Calculated properties

With RPBE, we obtain for GaHf3N (130) (Cmcm) a RPBE ΔE_ads(*H) of -1.131 eV.
Calculations on In2Ba3O5Te (P4/mmm) with HSE06 yield a computed minimum direct band gap of 0.69 eV, a computed band gap with SOC of 0.40 eV, a mass per unit volume of 6.51 g cm⁻³ and an energy above the convex hull of competing phases of 1 meV atom⁻¹.
Calculations on NbIr16Ca7O48 (111) (C2/m) with r2SCAN yield a surface energy σ of 0.99 J m-2.
With r2SCAN+rVV10, we obtain for Hf4CaSr3O12 (Pm) a magnetic moment per atom of 0.00 μB/atom.
With evGW0, we obtain for zinc blende aluminum phosphide (F-43m) a computed energy gap of 2.74 eV. Experiment gives it a band gap of 2.45 eV (zincblende, 298 K, indirect).
With r2SCAN+rVV10, we obtain for Ba2GeN (P21/c) an elastic shear modulus of 10 GPa and a tensile modulus of 27 GPa.
Calculations on a neutral Te vacancy (V(Te)) in FeLaTeO6 (P312) with r2SCAN+U yield a total magnetic moment change ΔM upon vacancy formation of 0.00 μ_B.
With the study of adsorption in HSE06 (starting from r2SCAN's structures), we obtain for Ho2PSe (010) (Pmmn) a HSE06 ΔE_ads(H) of 0.13 eV.
Calculations on SnSeS (P21/c) with r2SCAN+rVV10, without spin-orbit coupling, at 300 K yield an electron DOS mass of 0.29 m_0 and a hole density-of-states effective mass of 1.32 m_0.
With r2SCAN+U ΔSCF, scaled to measurement, we obtain for SrSc4Si5O17 (P21/m) a predicted lowest Ce³⁺ 4f → 5d excitation energy of 4.18 eV.
With r2SCAN, we obtain for Fe47NaGe16 (I4/mmm) a cell volume per atom of 12.4 Å³ per atom.
With r2SCAN, we obtain for Ag3La20KS32 (312) (I-4) a surface energy σ of 0.67 J m-2.